Computed values

Calculations on the reaction O-[C6H11]* + MoO2Cl2 → O-MoO2Cl* + [C6H11]Cl at a full inhibitor layer of 3-hexyne (bound by hexyne + H* → C6H11*; 2.7 per nm²), less one molecule per cell, on amorphous MoO3 with 4.1 OH per nm² (a model of molybdenum's native oxide) (1.46 nm² cell) with r2SCAN+rVV10 (remark: an unconfirmed saddle; one patch of a glass that a learned potential made) yield a r‡(C–Cl) for the reacting atoms of 1.76 Å, a r‡(Mo–O) for the reacting atoms of 2.29 Å, a r‡(C–O) for the reacting atoms of 1.90 Å and a r‡(Mo–Cl) for the reacting atoms of 3.00 Å.